Calculations on an Al atom (in C4H10AlO4; bonded to 2 O, and to 3 O of the surface) of the adsorbed product of the step O-AlMe(OiPr)* + O3 → O-Al(OiPr)(OOOMe)* (earlier: AlMe2(OiPr) monomer binds at O-H and loses Me as CH4) on hydroxylated (0001) surface of α-Al2O3 with a bridging OH density of 15.3 nm⁻² (coverage 0.73 per nm²) with r2SCAN on r2SCAN+rVV10 geometries (remark: the product may have lower forms) yield a Bader charge on Al in the ground state of 2.49 e, a Bader charge of Al with the core hole (hole charge included) of 2.93 e and an extra electrons in the adsorbate's Bader volumes with the core hole relative to the ground state (overestimate of charge transfer) of 0.30. Calculations on the breaking of the Si-O bond in a cluster model of SiO2, SiF3-OSiH3, on reaction with HF2⁻ in the aqueous phase (3 further explicit waters, etchant at 1 mol/L, associative path) with PBE0-D3(BJ)/SMD//B3LYP-D4 (remark: this method missed its lab check) yield a Δ‡G at 25 °C (greatest increase from the reactants or any preceding local minimum) of 25.5 kJ/mol and a lg(k/s⁻¹) per bond from Eyring theory at 25 °C and c(etchant) = 1 mol/L of 8.3. Calculations on Al on Si's site next to P on Si's site in Si2N2O (space group Cmc21) (charge -1, spin 1/2, about C1 symmetry, nucleus: Si with 1 O at 1.62 Å and 3 N at 1.71 to 1.73 Å, 2.98 Å from the atom with the most spin) with HSE06 hybrid DFT (remark: this charge is never the stable one) yield a spin density integrated over the atom's Voronoi cell of 0.008 electrons, a s contribution to the site's PAW-sphere spin magnetisation of 0.002 electrons, a PAW-sphere p spin population of the atom of 0.003 electrons and a d-orbital spin population in the atom's PAW sphere of 0.001 electrons. With a collision-limit estimate on r2SCAN-D4//PBE0-D3(BJ), we obtain for the gas-phase reaction [ZnH(OMe)]2 → 2 ZnH(OMe) (remark: not checked against measurements) an upper-bound log10 k(p→∞) at 200 °C, with k in s⁻¹ of -0.1, an upper-bound log10 k(p→∞) at 300 °C, with k in s⁻¹ of 3.1 and an upper-bound log10 k(p→∞) at 400 °C, with k in s⁻¹ of 5.3. Calculations on Ti diffusion along the Σ13 (510)[001] symmetric tilt grain boundary in bcc Mo with RPBE (remark: the same calculation in r2SCAN missed its lab check) yield a solute segregation energy from the preferred site in bulk molybdenum (negative for binding) of -0.12 eV. With ωB97X-D3(BJ), we obtain for the gas-phase oxidative addition Rh(EtCp) + H2S → RhH(EtCp)(SH) a S···H distance for the cleaved bond in the product of 2.59 angstrom, a MBO(S···H) for the cleaved bond in the product of 0.06, a length of the newly formed Rh–S bond in the product of 2.21 angstrom, a Mayer bond order (MBO) of the newly formed Rh–S bond in the product of 1.10, a length of the newly formed Rh–H bond in the product of 1.56 angstrom and a Mayer bond order (MBO) of the newly formed Rh–H bond in the product of 0.89. With r2SCAN-D4//ωB97X-D3(BJ), we obtain for the protolytic elimination of HCl from SnCl3F + HF to form SnCl2F2 in the gas phase (remark: the same calculation in ωB97M-V missed its lab check on activation energies) a H(TS) − H(separated reactants) at 298 K on the singlet (S = 0) surface of 31.7 kJ/mol. Calculations on the reaction O-AlEt2* + N2H4 → O-AlEt(NHNH2)* + C2H6 (co-reactant's ligand exchange; following O-H* + AlEt3 → O-AlEt2* + C2H6; the grafted Al is bonded to one O and one OH of the surface) on α-cristobalite SiO2(101) with 4.9 single silanols per nm² (1.63 nm² cell) with HSE06-D3(BJ)//r2SCAN+rVV10 with a CCSD(T) cluster correction (remark: r2SCAN+rVV10 missed its lab check on barriers) yield a transition-state energy above the adsorbed reactants of 1.04 eV, a ΔE‡ relative to separated reactants of -0.16 eV and an E(TS) − E(adsorbed products) of 0.67 eV.